DFT-HSE06 predicts that MgCd3GeS6 (Cc) has a volume per atom of 23 Å3/atom. r²SCAN+rVV10 predicts that the (001) surface of LiCa2ICl3F (P-1) has an ionization potential (IP) of 7.6 eV. G₀W₀@r²SCAN (with r²SCAN's spin-orbit coupling added) gives ZnCdCaAs2 (#156) a calculated minimum direct band gap (G0W0+SOC) of 1.00 eV and a calculated energy of the minimum direct gap above Eg in G₀W₀ with SO coupling of 0.00 eV. DFT-r2SCAN predicts that GeAs (germanium monoarsenide) (#164) has a volume per atom of 22 Å3/atom. r²SCAN+rVV10 gives the (10-2) facet of In4Ca3O9 (#12) a surface energy σ of 1.6 J m-2. DFT-r2SCAN gives V4Ag2SrO12 (#125) a bulk modulus B0 of 60 GPa. DFT-r2SCAN gives RhGa5Sc2O12 (#2) a ΔHf of -2.4 eV per atom. mBJ predicts that beta-tellurium(VI) oxide has a calculated Eg^dir − Eg (mBJ) of 0.00 eV. DFT-PBEsol gives Ba4AcIn2SnO10 (P4/mmm) a G-modulus of 43 GPa and a modulus of elasticity of 113 GPa. DFT-r2SCAN predicts that Zr24Sn7TeO64 (P-43m) has a density of 6.41 g/cm3, an energy relative to competing phases of 62 meV per atom and an E_coh of 6.74 eV per atom. r²SCAN+U predicts that CrNiY2O6 (#14) has a maximum local magnetic moment of 1.67 μB, a spontaneous magnetization of 0.00 T and an energy advantage of parallel spin alignment over the best alternative arrangement of -7 meV per magnetic atom. r²SCAN with spin-orbit coupling predicts that AlPtNb (#216) (temperature: 300, doping: 20) has a conductivity effective mass at an electron concentration of 10²⁰ cm⁻³ and 300 K of 0.20 m₀, a peak thermoelectric power factor (PF) for electrons at 300 K with a constant relaxation time of 10 fs of 6.1 μW/(cm K²), a peak thermoelectric power factor (PF) for electrons along the most favorable axis at 300 K with a constant relaxation time of 10 fs of 6.1 μW/(cm K²), a hole m*_cond at p = 10²⁰ cm⁻³ and 300 K of 0.30 m₀, a power factor S²σ at optimal hole doping at 300 K for a relaxation time of 10 fs of 23.6 μW/(cm K²) and a maximum p-type power factor along the best axis at 300 K (τ = 10 fs) of 23.6 μW/(cm K²). r²SCAN+rVV10 gives the (100) facet of Cu3Ga7Al4N4H12Se18 (#5) a surface energy σ of 0.2 J m-2. DFT-r2SCAN predicts that the (01-13) facet of Ta2HfC2 (#164) has a work function Φ of 3.9 eV. DFT-HSE06 gives kyanite-type Al2GeO5 (#2) a calculated minimum vertical gap between the valence and conduction bands of 6.12 eV and a calculated Eg^SOC of 6.04 eV. DFT-r2SCAN predicts that the (102) facet of AgTaF6 (silver hexafluorotantalate) (#132) has an adsorption energy of CO calculated with this run's functional of -0.72 eV and an adsorbate bond length d(CO) of 1.124 Å.